Computed values

[r2SCAN on HSE06 geometries] alpha-Al2O3 (space group R-3c), Hf on Al's site next to Si on Al's site, charge -1, spin 1/2, about C3 symmetry, nucleus: Al with 6 O at 1.85 to 1.98 Å, 4.69 Å from the atom with the most spin, mean of 3 alike (remark: this charge is never the stable one): ²⁷Al quadrupolar coupling constant = 2.19 MHz, spin density integrated over the atom's Voronoi cell = 0.002 electrons
[HSE06 on r2SCAN geometries] interstitial Y in PSG, P/Si = 0.125, charge 0, mean over cells' lowest sites (remark: not checked against measurements; the glass is a bond-switching model): E_sol (ref. free Y atom) = -5.80 eV
[r2SCAN+rVV10] anatase cell of 16 TiO2 units in which boron replaces 1 of the titanium atoms and fluorine replaces 1 of the oxygen atoms, lowest arrangement found, stress-free, space group P1, the ideal anatase cell's axes a ≤ b (remark: not checked against measurements; the cell is polar, so this may be a frozen ferroelectric's response; includes local shifts around the defects): point-charge polarization with formal ionic charges = 11.2 μC/cm²
[DD-r2SCAN] zinc-blende CdTe (space group No. 216), Au atom occupying a Cd lattice site (Au_{Cd}), net spin 1 μB at charge 0 and 0 μB at charge -1 (remark: such values missed their lab check): emission linewidth at 0 K for electron capture by the 0 charge state = 0.10 eV, PL FWHM (0 K, hole capture, initial charge -1) = 0.09 eV
[r2SCAN+rVV10] polar orthorhombic HfO2 with Ti substituting for 12.5% of the cations, (001) film at -2% biaxial strain, one quasi-random Hf28Ti4O64 cell, lowest unconstrained path found for polarization reversal in 32 formula units (remark: not checked against measurements; the path passes a structure below both polar states): polarization switching barrier = 23.8 meV per formula unit
[harmonic transition-state theory on rev-vdW-DF2] the reaction Ru(PhEt)(chd)* → Ru(PhEt)* + chd* on Ru(10-15) precovered with 5.9 O per nm², 1.69 nm² cell, PhEt: ethylbenzene, chd: 1,3-cyclohexadiene (remark: this method missed its lab check on clean surfaces' barriers; a bond is so stretched that an adsorbate may be little more than its pieces; the layer rearranges into a higher form than its reference, and a lower one may exist; the barrier may be far too high, as the path may not begin at the reactant's lowest pose; the search may have missed a lower arrangement of the layer; only an estimate, as no saddle converged; may be too fast, as any rise to the separated fragments isn't counted): log10 of the forward rate constant in s⁻¹ at 200 °C = 5.1, log10 of the forward rate constant in s⁻¹ at 300 °C = 6.8, log10 of the forward rate constant in s⁻¹ at 400 °C = 8.0
[PBEsol ΔSCF on r2SCAN geometries] monoclinic HfO2, Hf-site vacancy next to a Nb atom occupying a Hf lattice site (V_{Hf}–Nb_{Hf}), charge -3, atom: Nb with 7 O at 1.81 to 2.40 Å, part of the defect (remark: such values missed their lab check, which had only other elements): Nb 3d binding energy minus that of niobium substituting for hafnium in charge state +1 = -1.24 eV
[r2SCAN] an O vacancy holding one H in amorphous In-Hf oxide (In:Hf = 5:1), 10 sampled sites that can trap electrons, Fermi level at the conduction band minimum (remark: a learned potential made the glass; not checked against measurements): percentage of sites whose stable charge state is +1 = 100 %
[r2SCAN] sphalerite ZnSe, F at an interstitial site (F_{i}), in the lowest form on its migration path (remark: not checked against measurements): elastic dipole P at charge -1, Fermi level at the valence band maximum, with P_ij = P δ_ij (positive for expansion of the host) = 2.1 eV
[HSE06-D3(BJ)//r2SCAN+rVV10] germanium (100)-(2×1) with a single bromine on each dimer atom, etch step (*Ge)2(*GeBr)GeBr + Br(g) → Ge-Br-Ge, with the radical bridging the two atoms whose bond has parted (Br• breaking the Ge-Ge dimer bond), 1.28 nm² cell (remark: not checked against measurements; without the halogen atom's spin-orbit coupling): reaction energy referenced to the separated reactants = -0.88 eV
[B3LYP-D4/C-PCM] Si-Ge bond breaking by HF2⁻(aq) in SiGe modeled as a Si(OH)3-Ge(GeH3)3 cluster, 3 further explicit waters, etchant at 1 mol/L, associative path (remark: this method missed its lab check; ωB97M-V's barriers for Ge and SiGe are far above those from measured etch rates): free energy difference at 25 °C between the two points that fix the ωB97M-V barrier (upper minus lower) = 55.3 kJ/mol
[r2SCAN+rVV10] OH-terminated amorphous SiO2 (4.1 OH nm⁻²), band of the Si-O stretch of O bonded to Hf and Si (mixed with the bend of OH bonded to Hf and Si; Si-O stretch of OH bonded to Si; the lower in wavenumber of 2 such; one mode per cell) at the reacting site before the step O-H* + (O)2HfCl2* → (O)3HfCl* + HCl (earlier: HfCl4 binds at O-H and loses Cl as HCl, then the grafted group loses Cl as HCl to another O-H), 1.5 nm² cell (remark: such values missed their lab check in r2SCAN+rVV10; one small patch, and a learned potential made the glass): harmonic frequency ω = 1016 cm^-1
[PBEsol on HSE06 geometries] diamond (C), Pt substitutional (Pt_{C}), charge -2, spin 1, about C3v symmetry, nucleus: C with 4 C at 1.48 to 1.56 Å and 1 Pt at 2.52 Å, 2.52 Å from the atom with the most spin, mean of 3 alike (remark: the ground state is unsure): ¹³C Fermi contact term a = 5.97 MHz, dipolar part of the ¹³C hyperfine interaction, (A∥ − A_iso)/2 = 0.50 MHz, spin density integrated over the atom's Voronoi cell = 0.020 electrons
[PBEsol on rescaled r2SCAN geometries] OsSi (space group No. 221), suspended (100)-oriented film, 3.09 nm in thickness,, 21 atomic layers, both faces Si-terminated, 300 K, current along [010] (remark: not checked against measurements; functionals differ widely on its moments): ballistic conductance per unit width for a Fermi level shift of -0.2 eV = 22.3 G₀/nm, ballistic conductance per unit width for a Fermi level shift of -0.1 eV = 22.3 G₀/nm, ballistic conductance per unit width for a Fermi level shift of +0.1 eV = 19.3 G₀/nm, ballistic conductance per unit width for a Fermi level shift of +0.2 eV = 18.5 G₀/nm
[RPBE//rev-vdW-DF2] reaction Ru(acac)(CO)2* → Ru(CO)2* + acac* on Al/Ru-terminated RuAl(110), acac: acetylacetonate (remark: this method puts whole depositions too far uphill): reaction energy at infinite separation of the adsorbed species = 0.11 eV
[harmonic transition-state theory on r2SCAN+rVV10//rev-vdW-DF2] decomposition of adsorbed SiH3Cl to adsorbed SiH3 and adsorbed Cl on silicon-terminated tetragonal WSi2(112) with 8.0 preadsorbed chlorine atoms per square nanometer, 1.24 nm² cell (remark: the same calculation in rev-vdW-DF2 missed its lab check on clean surfaces' barriers; the surface itself rearranges; the layer has a lower arrangement that the search missed; may include a further rebuilding of the surface): log10 of the forward rate constant in s⁻¹ at 200 °C = -12.9, log10 of the forward rate constant in s⁻¹ at 300 °C = -8.7, log10 of the forward rate constant in s⁻¹ at 400 °C = -5.7